DFT results

Within r2SCAN+U, CaMn2O3 (P-3m1) is found to have a largest atomic moment of 4.29 μB, a magnetisation of 0.00 T and a lead of parallel spins over the best other order of -37 meV per magnetic atom. Within HSE06 hybrid DFT, Mo2CrHg3B6P12 (P-62m) is found to have a largest atomic moment of 1.40 μB and a magnetisation of 0.03 T. BaSr3Mn4O12 (Im-3m) was studied in r2SCAN+U, where its largest atomic moment equals 2.53 μB, its magnetisation equals 0.00 T and its lead of parallel spins over the best other order equals -63 meV per magnetic atom. Within r2SCAN meta-GGA, CeTiN2 (C2/m) (remark: the magnetic order is undecided) is found to have a largest atomic moment of 0.09 μB, a magnetisation of 0.03 T, a size of the spin polarisation at Fermi level of 12 % and a lead of parallel spins over the best other order of 0.0 meV per magnetic atom.